First-principles data

* HgZn3S3Se (P3m1), Au substituting for Zn (site 6 of 6), 1 in 18: DFT-PBEsol (remark: doubtful) net spin moment of the cell 0.287 μB, largest spin moment on one atom 0.063 μB
* hexagonal CuF3 (P6322), cadmium at the copper position, substitution level 1/6: r2SCAN+D4 net spin moment of the cell 1 μB, largest spin moment on one atom 1.129 μB
* WO3 (Pbcm), V substituting for W, 1 in 8: LDA+U (remark: doubtful: the moment doesn't fit the electron count, so bands are partly filled on this k-mesh) net spin moment of the cell 0.633 μB, largest spin moment on one atom 0.063 μB
* antiperovskite Ca3SnO (Pm-3m), Bi substituting for Sn, 12.5% Bi: DFT-r2SCAN (remark: doubtful) net spin moment of the cell 0.498 μB, largest spin moment on one atom 0.009 μB
* orthorhombic Na3AlAs2 (Ibam), neutral missing aluminum atom, 48 atoms/cell: r2SCAN+D3(BJ)-ATM net spin moment of the cell 2.999 μB, largest spin moment on one atom 0.335 μB
* beta-Si3N4, palladium at the silicon position, substitution level 1/18: mBJ net spin moment of the cell 2 μB, largest spin moment on one atom 0.809 μB
* monoclinic Rb2NaMnO4 (P21/m), technetium at the manganese position, substitution level 1/4: DFT-r2SCAN (remark: doubtful: the run may have ended in a false, metastable or unconverged electronic or spin state) net spin moment of the cell 8 μB
* trigonal In6Se5S (P3m1), chlorine at the sulfur position, substitution level 1/4: DFT (LDA) (remark: doubtful) net spin moment of the cell 0.433 μB, largest spin moment on one atom 0.038 μB